DFT results

## TaRh (Pm3̄m, no. 221), fixed ScRh cell
PBEsol+SOC results
electronic density of states near the Fermi level (within about 0.2 eV): 1.474 states/eV per atom

## SnZrSe₂Te₂ (Cm, no. 8)
rev-vdW-DF2 results
electronic density of states near the Fermi level (within about 0.2 eV): 0.307 states/eV per atom